Computed values

Within RPBE, neutral oxygen at an interstitial site in Nb3CP2 in No. 155 (24-atom supercell, referenced to the pure elements) (remark: doubtful: it includes the strain energy of another functional's geometry) is found to have an E_f of -1.67 eV.
The (11-20) surface plane of GaInSb2 in No. 156 (4.5 Å thick) was studied in PBEsol+D3 (remark: doubtful: it includes the strain energy of another functional's geometry), where its E_surf equals 0.51 J m-2.
Within DFT (PBE), VBi2SbO8 in No. 2 is found to have an average distance from V to its 6 nearest neighbors of 1.908 Å.
Within r²SCAN+rVV10, a scandium-for-tungsten substitution (site 4 of 4) in W4S7Te in No. 156 (1 in every 12 substituted) is found to have a computed energy gap between occupied and unoccupied states of 0.000 eV.
Within DFT (PBE), the (100) surface plane of SnGe3 in No. 31 (4.2 Å slab, dangling bonds saturated with H) is found to have an electron affinity χ of 2.92 eV.
A 2D slab of SnSe2 was studied in HSE06 hybrid DFT, where its ionization potential equals 6.59 eV.
Within DFT (PBEsol), the (100) surface of Li2CaSiO4 in I-42m (10.0 Å film) is found to have an electron affinity χ of 2.93 eV.
Measurements on CuI (F-43m) find an electron affinity of 3 eV. The (110) surface plane of γ-CuI in No. 216 (18.9 Å thick) was studied in r2SCAN meta-GGA, where its electron affinity χ equals 2.87 eV.